DFT results

| Compound | Space group | Method | Result |
|---|---|---|---|
| Zr₃NiRhPdAl₃ | P6̄, no. 174 | r²SCAN | electrons per atom (filled shells, Pd 4d) 9.2; band centre from the Fermi level (filled shells, Pd 4d) -3.91 eV; electrons per atom (filled shells, Al 3p) 2.4; band centre from the Fermi level (filled shells, Al 3p) -2.83 eV |
| AgTh₂(PO₄)₃ | Cc, no. 9 | r²SCAN | electrons per atom (filled shells, Ag 4d) 10; band centre from the valence band top (filled shells, Ag 4d) -0.59 eV; electrons per atom (filled shells, Th 6d) 1.3; band centre from the valence band top (filled shells, Th 6d) -4.36 eV; electrons per atom (filled shells, Th 5f) 0.5; band centre from the valence band top (filled shells, Th 5f) -3.03 eV |